Computed values

When C14H11Cl2N in P21 is calculated with DFT-HSE06, the computed band gap is 3.1 eV.
When TaNb12Ir3 in Pmmm is calculated with DFT-r2SCAN, the computed band gap is 0.0 eV.
We ran DFT-r2SCAN on Ce2OsPt3Si4 in P-4m2 and found that its computed band gap is 0.0 eV.
We ran DFT-HSE06 on Cs3TlMg2Br8 in P-3m1 and found that its computed band gap is 4.9 eV.
When CsBiIn2Br6 in R3 is calculated with DFT-HSE06, the computed band gap is 2.3 eV.
When TiBiH in P4/nmm is calculated with DFT-HSE06, the computed band gap is 0.0 eV.
When CaCePt2As2 in P-3m1 is calculated with DFT-HSE06, the computed band gap is 0.0 eV.
We ran DFT-HSE06 on C12H8Hg2I4N6 in P-1 and found that its computed band gap is 2.0 eV.
When KTlCrO4 in Cmcm is calculated with DFT-r2SCAN, the computed band gap is 2.0 eV.
We ran DFT-HSE06 on LiCaGdS3 in C2/m and found that its computed band gap is 2.4 eV.
We ran DFT-r2SCAN on La2PdPt6B in R-3m and found that its computed band gap is 0.0 eV.
We ran DFT-HSE06 on AgPbMn2Cl8 in P-1 and found that its computed band gap is 0.0 eV.
When K2DyNpO6 in Fm-3m is calculated with DFT-HSE06 (remark: 4f levels left out), the computed band gap is 3.1 eV.
We ran r2SCAN+rVV10 on NaAgNpSe3 in Cmcm and found that its computed band gap is 0.9 eV.
We ran DFT-HSE06 on Ni3OF5 in P2/m and found that its computed band gap is 2.4 eV.
We ran DFT-r2SCAN on CaLaMgAl in F-43m and found that its computed band gap is 0.0 eV.